First-principles data

| crystal | system | method | remark | shortest bond from adsorbate Ta to surface Ta [Å] | shortest bond from adsorbate Ta to surface Al [Å] |
|---|---|---|---|---|---|
| atomic Ta adsorbed on Al-terminated Al3Ta(110) precovered with 8.6 F per nm² | 1.4 nm² cell | rev-vdW-DF2 | the surface itself rearranges | 2.63 | 2.70 |